Calculated properties

1. a shorted capacitor of polar (Pca21) Hf0.5Zr0.5O2 (111) between Rh(111) electrodes, 6 cation planes thick, ordered alloy, fcc Rh strained to fit the film, abrupt single-domain model, polarization counted from cubic fluorite, with 1/2 H added for each outermost cation at its top interface, polarized toward the top interface: r2SCAN+rVV10 (remark: not checked against measurements; includes any change in the interface's reconstruction) energy of hydrogenating the interface from its stoichiometric state, referenced to H2 at 0 K, uncorrected -0.52 eV per H added